DFT results

Q: What does vdW-DF-cx give for a neutral Se-on-Te antisite (site 1 of 4) in HfZrSe2Te2 [Pm] (24-atom cell)?
A: The average DOS within approximately ±0.4 eV of the Fermi level is 0.199 states/eV per atom.

Q: What does r²SCAN+D3(BJ)+SOC give for the I(Se) defect (site 6 of 6) in trigonal HfTiSSe3 [P3m1] (1 in 18)?
A: The average DOS within approximately ±0.4 eV of the Fermi level is 0.347 states/eV per atom.

Task: estimate the SG4 result for the Sr(Sc) defect in AlB2-type ScB2 (12.5% Sr).
Answer: average DOS within approximately ±0.4 eV of the Fermi level 0.312 states/eV per atom

Q: What does LDA give for B2 PdAl (remark: doubtful)?
A: The average DOS within approximately ±0.4 eV of the Fermi level is 0.340 states/eV per atom.

Task: estimate the PBEsol result for orthorhombic Ir4AgRh2 [Amm2].
Answer: average DOS within approximately ±0.4 eV of the Fermi level 1.151 states/eV per atom and mixing energy relative to Ir4Rh3 and Ir4Ag3 in the I4/mmm structure 112.3 meV per atom

Task: estimate the rSCAN result for tetragonal GaFeN2 [P-4m2] (remark: doubtful: a missing or small moment may come from starting with too little spin, or none).
Answer: average DOS within approximately ±0.4 eV of the Fermi level 0.479 states/eV per atom

Q: What does r²SCAN give for the Pd(Ir) defect in orthorhombic YIrSn [Pnma] (1 in 8)?
A: The average DOS within approximately ±0.4 eV of the Fermi level is 0.534 states/eV per atom.

Task: estimate the LDA (VWN) result for rhombohedral Rh2Cu2Zn3 [R-3m].
Answer: average DOS within approximately ±0.4 eV of the Fermi level 0.503 states/eV per atom

Q: What does SG4 give for triclinic Nb2AgF12 [P-1]?
A: The average DOS within approximately ±0.4 eV of the Fermi level is 0.208 states/eV per atom.

Q: What does r²SCAN give for a neutral Mn vacancy in MgMnSi [P4/nmm] (24-atom cell)?
A: The average DOS within approximately ±0.4 eV of the Fermi level is 0.477 states/eV per atom, the DOS spin polarization near EF is -10.80 %, the cell spin magnetic moment is 18.7 μ_B and the largest local magnetic moment (spin contribution) is 3.149 μ_B.

Task: estimate the PBEsol result for Sn substituting for Mg in BaMg2Ge2 [I4/mmm] (1 in 10).
Answer: average DOS within approximately ±0.4 eV of the Fermi level 0.402 states/eV per atom

Q: What does HSE06 give for tetragonal Y2IrGa [P4/mmm]?
A: The average DOS within approximately ±0.4 eV of the Fermi level is 0.406 states/eV per atom.

Task: estimate the PBEsol result for the Zr(Nb) defect in tetragonal NbIr [P4/mmm] (1 in 16).
Answer: average DOS within approximately ±0.4 eV of the Fermi level 0.827 states/eV per atom

Q: What does r²SCAN give for the Cs(Ba) defect in tetragonal Ba2IrPt3Ge4 [P-4m2] (1 in 8) (remark: doubtful: the cells may differ in a second way, such as a distortion that only some of them made, so their differences needn't come from the stated change)?
A: The average DOS within approximately ±0.4 eV of the Fermi level is 0.519 states/eV per atom.

Q: What does LDA give for the In(Au) defect (next to 10 Au and 2 Sn) in zeta′-Au5Sn (1 in 20) (remark: doubtful)?
A: The average DOS within approximately ±0.4 eV of the Fermi level is 0.259 states/eV per atom.

Q: What does r²SCAN give for Cu substituting for Au in CaPdAu [C2/m] (1 in 12)?
A: The average DOS within approximately ±0.4 eV of the Fermi level is 0.336 states/eV per atom.

Task: estimate the sX-LDA result for Pt substituting for Ir in IrAl3 [P63/mmc] (25% Pt).
Answer: average DOS within approximately ±0.4 eV of the Fermi level 0.182 states/eV per atom

Q: What does r²SCAN give for the Co(Ni) defect (9-fold site) in a sheet of TaNi2Te3 (1 in 12)?
A: The average DOS within approximately ±0.4 eV of the Fermi level is 0.578 states/eV per atom.

Q: What does GAM give for the Mo(Zn)^{0} defect in tetragonal MoPd6Zn [P4/mmm] (32-atom cell)?
A: The average DOS within approximately ±0.4 eV of the Fermi level is 0.868 states/eV per atom.

Task: estimate the optB88-vdW result for tetragonal Ir2ZnAl [P4/mmm].
Answer: average DOS within approximately ±0.4 eV of the Fermi level 0.286 states/eV per atom

Q: What does r²SCAN+SOC give for tetragonal MgYGe [I4/mmm]?
A: The average DOS within approximately ±0.4 eV of the Fermi level is 0.312 states/eV per atom.

Task: estimate the PBEsol result for a neutral Fe-on-Ga antisite (next to 4 Fe and 8 Rh) in FeRh4AuGa2 [P4/mmm] (32-atom cell).
Answer: average DOS within approximately ±0.4 eV of the Fermi level 0.818 states/eV per atom, DOS spin polarization near EF 2.06 %, cell spin magnetic moment 21.14 μ_B and largest local magnetic moment (spin contribution) 3.116 μ_B

Q: What does r²SCAN give for orthorhombic Sc2Nb3Ge3 [Amm2]?
A: The average DOS within approximately ±0.4 eV of the Fermi level is 0.495 states/eV per atom.

Task: estimate the r²SCAN result for monoclinic HfTiNb2Co2Si4 [Cm].
Answer: average DOS within approximately ±0.4 eV of the Fermi level 0.561 states/eV per atom and mixing energy relative to HfNbCoSi2 and TiNbCoSi2 in the C2/m structure 3.898 meV per atom